Calculated properties

According to r2SCAN+U+rVV10, Ni(BF4)F (space group I-4) has an average volume per atom of 11 Å3/atom.

At the r2SCAN+U level, Ni23RuO24 (space group P-3m1) shows an average volume per atom of 9 Å3/atom.